When the gas-phase dissociation ZnMe(OPh) → ZnMe + OPh is calculated with r2SCAN-D4//ωB97X-D3(BJ) (remark: not checked against measurements), the bond strength (BDE, 0 K) is 3.03 eV.

We ran LAK on orthorhombic NiSi (Pmmn, #59) (r2SCAN-optimized geometry with lattice parameters a < b < c) and found that its G/A (ballistic) across (001) is 0.585 ×10¹⁵ S/m², its G/A (ballistic) across (100) is 0.497 ×10¹⁵ S/m², its G/A (ballistic) across (010) is 0.474 ×10¹⁵ S/m², its G/A (ballistic) across (110) is 0.490 ×10¹⁵ S/m², its G/A (ballistic) across (101) is 0.559 ×10¹⁵ S/m² and its G/A (ballistic) across (011) is 0.537 ×10¹⁵ S/m².

We ran r2SCAN+rVV10//rev-vdW-DF2 on Al(CH3)Cl2 adsorbed on the Ru(0001) surface (remark: the same calculation in rev-vdW-DF2 missed its lab check on binding energies; a bond is so stretched that an adsorbate may be little more than its pieces; some starts fell apart, so it may be short-lived) and found that its ΔG_ads (harmonic approximation, 200 °C, 10 Pa) is -1.53 eV, its ΔG_ads (harmonic approximation, 300 °C, 10 Pa) is -1.27 eV and its ΔG_ads (harmonic approximation, 400 °C, 10 Pa) is -1.02 eV.

When SrTiO3 (perovskite, 4 f.u. cell, 1 Ba in place of Sr) ((001) film at +1% biaxial strain, space group Pmm2, pseudocubic axes a ≤ b, single domain at 0 K and fixed strain) is calculated with r2SCAN+rVV10 with PBEsol's Born charges and ε∞ (remark: this method missed its lab check; for one orientation of the dopants; the cell is polar, so this may be a frozen ferroelectric's response; omits the quantum motion that keeps real SrTiO3 non-polar), the average static permittivity ⟨ε_s⟩ is 124, the through-thickness static relative permittivity is 220, the static dielectric constant along a is 76.6, the static relative permittivity along the b axis is 76.6 and the c-axis static dielectric constant is 220.

When O-site F in cubic In2O3 (defect charge of +1) is calculated with r2SCAN, the nearest-neighbor F–In distance is 2.23 angstrom, the k_stretch(F–In) for the nearest In is 2.9 eV/Å², the 2nd shortest F-In interatomic distance around F is 2.30 angstrom, the F–In stretching force constant for the 2nd nearest In atom is 1.6 eV/Å², the 3rd shortest F–In interatomic distance is 2.36 angstrom and the spring constant for stretching between fluorine and the 3rd closest indium atom is 0.7 eV/Å².

We ran ωB97M-V//ωB97X-D3(BJ) on the gas-phase dissociative ionization e⁻ + EtCOOH → CH3CH2CO + OH⁺ + 2 e⁻ (parent molecule: propionic acid) and found that its thermochemical threshold at 0 K is 17.64 eV.

When yttrium-doped Al0.75Sc0.25N, rocksalt phase, doping level 8.33% of cation sites (fully relaxed, single Al32Sc12Y4N48 SQS) is calculated with r2SCAN+rVV10 (remark: not checked against measurements), the cell length a is 4.259 angstrom.

We ran r2SCAN+rVV10 on a neutral N atom on C's site in H-saturated 4H-SiC(0001) (0.98 nm² simulation cell) and found that its Bader charge of the N atom (in the second atomic layer) is -2.40 e, its Bader charge of the N atom (in the fourth atomic layer) is -2.38 e and its Bader charge of the N atom (in the sixth atomic layer) is -2.38 e.